SrCuSeF (space group #129) was studied in HLE17, where its median optical excitation energy equals 6.393 eV. CoRh3Bi4P4 (space group #1) (-1% biaxial strain in the (100) plane) was studied in CHGNet 0.3.0 (machine-learned potential), where its mean atomic volume equals 20 Å³ per atom.